r²SCAN-D4//ωB97X-D3(BJ) gives gaseous W(CO)2(NH3) (name: amminedicarbonyltungsten) an electronic energy of the singlet relative to the triplet of 0.25 eV.
r²SCAN-D4//ωB97X-D3(BJ) predicts that gaseous WHCl2⁺ (triplet, cation of: dichlorohydridotungsten) (remark: the singlet is spin-contaminated, so the true gap is probably about twice this) has an electronic energy of the singlet relative to the triplet of 0.26 eV.
B2GP-PLYP-D3(BJ)//ωB97X-D3(BJ) gives gaseous RuOBr3⁺ (triplet, cation of: tribromooxoruthenium) (remark: the singlet is spin-contaminated, so the true gap is probably about twice this) an electronic energy of the singlet relative to the triplet of 0.05 eV.
r²SCAN-D4//ωB97X-D3(BJ) gives gaseous MoCl4(NEtMe)⁻ (triplet, anion of: tetrachloro(ethylmethylamido)molybdenum) (remark: the singlet is spin-contaminated, so the true gap is probably about twice this) an electronic energy of the singlet relative to the triplet of 0.38 eV.
PBE0-D3(BJ)//ωB97X-D3(BJ) gives gaseous MoCp⁺ (triplet, cation of: (cyclopentadienyl)molybdenum) (remark: the singlet is spin-contaminated, so the true gap is probably about twice this) an electronic energy of the singlet relative to the triplet of 0.32 eV.
PBE0-D3(BJ)//ωB97X-D3(BJ) gives gaseous Mo(EtCp)(CO)⁻ (triplet, anion of: carbonyl(ethylcyclopentadienyl)molybdenum) (remark: the singlet is spin-contaminated, so the true gap may differ much; a ground state's spin is unsure) an electronic energy of the singlet relative to the triplet of 0.05 eV.
r²SCAN-D4//ωB97X-D3(BJ) predicts that gaseous GaO⁺ (triplet, cation of: gallium monoxide) (remark: the singlet is spin-contaminated, so the true gap is probably about twice this) has an electronic energy of the singlet relative to the triplet of 0.28 eV.
B2GP-PLYP-D3(BJ)//ωB97X-D3(BJ) gives gaseous NHBr⁺ (triplet, cation of: bromohydridonitrogen) (remark: the singlet is spin-contaminated, so the true gap may differ much; a ground state's spin is unsure) an electronic energy of the singlet relative to the triplet of 0.07 eV.